{"formula": "Nb2CIn MAX phase", "sg": "P63/mmc, no. 194", "xc": "DFT (r2SCAN)", "lowest optical phonon at the zone centre (negative if imaginary) [cm⁻¹]": 67.64}
{"formula": "In2AlGaS6", "sg": "R3", "xc": "MACE-MPA-0 (machine-learned potential)", "lowest optical phonon at the zone centre (negative if imaginary) [cm⁻¹]": 56.41}
{"formula": "Ga2S2Se", "sg": "Imm2", "case": "+2.4% biaxial strain in the (100) plane, other dimensions held", "xc": "PET-MAD-S 1.6 (machine-learned potential)", "lowest optical phonon at the zone centre (negative if imaginary) [cm⁻¹]": 53.80}
{"formula": "SiGe", "sg": "Pmma", "xc": "DFT (PBE)", "lowest optical phonon at the zone centre (negative if imaginary) [cm⁻¹]": 99.14}
{"formula": "Janus SnSSe", "case": "ε = +3.6% along [11-20], all other strain components zero", "xc": "PBE+D3(BJ)", "lowest optical phonon at the zone centre (negative if imaginary) [cm⁻¹]": 134.8}
{"formula": "beta-tin(IV) nitride", "xc": "DFT (PBEsol)", "lowest optical phonon at the zone centre (negative if imaginary) [cm⁻¹]": 35.50}
{"formula": "HfSSe", "case": "sheet", "xc": "PW91", "lowest optical phonon at the zone centre (negative if imaginary) [cm⁻¹]": 102.1}
{"formula": "4H-carborundum", "xc": "PBEsol+D3(BJ)", "lowest optical phonon at the zone centre (negative if imaginary) [cm⁻¹]": 188.0}
{"formula": "cubic ZrO2", "sg": "Fm-3m", "case": "at 3 GPa", "xc": "rigid-ion Morse (force field)", "lowest optical phonon at the zone centre (negative if imaginary) [cm⁻¹]": 448.7}
{"formula": "WMo2", "sg": "P-3m1", "xc": "DFT-LDA", "lowest optical phonon at the zone centre (negative if imaginary) [cm⁻¹]": 178.2}
{"formula": "hexagonal ZrSe", "sg": "P63/mmc, no. 194", "xc": "DFT-LDA", "lowest optical phonon at the zone centre (negative if imaginary) [cm⁻¹]": 173.5}
{"formula": "tetragonal ordered Si2.5Ge0.5C2", "sg": "I-4, no. 82", "case": "(001)-plane biaxial strain: -0.5%", "xc": "PET-OMAD-S+D3(BJ) (machine-learned potential)", "lowest optical phonon at the zone centre (negative if imaginary) [cm⁻¹]": 229.8}